monoclinic La₆Rh₃Pd [P2₁/m, #11]
functional: r2SCAN
formation energy per atom: -0.68 eV/atom

hexagonal ScCrC₂ [P6₃/mmc, #194]
functional: r2SCAN
solar absorptance of a flat surface: 48 %
daylight transmittance at a film thickness of 10 nm: 38 %
plasmonic quality factor −ε1/ε2 at 633 nm: 0.12
optical reflectance for 633 nm light: 52 %